Simulation summary

At the DFT-PBE level, Na2GeWSe6 in R3 (remark: doubtful: it includes the strain energy of another functional's geometry) shows a heat of formation of -0.42 eV atom⁻¹. At the DFT-PBEsol level, Al2GaInSb4 in Cm, #8 (+1% uniaxial strain along [001]) shows a mean atomic volume of 30.3 Å³ per atom.